DFT results

At the r2SCAN on HSE06 geometries level, the point defect Sb_Hf in HfSiO4 in #141 (charge 0, spin 1/2, about D2d symmetry, nucleus: Sb with 8 O at 2.15 to 2.32 Å, part of the defect and with the most spin) (remark: this charge is never the stable one; the isotropic part lacks core polarization; in a test radical the isotropic part was over 25% off the all-electron value) shows a ¹²¹Sb Fermi contact hyperfine constant of 21682 MHz and an anisotropic ¹²¹Sb hyperfine constant b (A∥ = a + 2b) of 6.23 MHz.
At the r2SCAN on HSE06 geometries level, Pt on Si's site next to Sb on Si's site in diamond cubic Si in Fd-3m (charge 0, spin 1/2, about Cs symmetry, nucleus: Sb with 3 Si at 2.52 to 2.53 Å and 1 Pt at 2.55 Å, part of the defect, 2.55 Å from the atom with the most spin) (remark: the isotropic part lacks core polarization; in a test radical the isotropic part was over 25% off the all-electron value) shows a ¹²¹Sb Fermi contact hyperfine constant of -83.2 MHz and an anisotropic ¹²¹Sb hyperfine constant b (A∥ = a + 2b) of -2.11 MHz.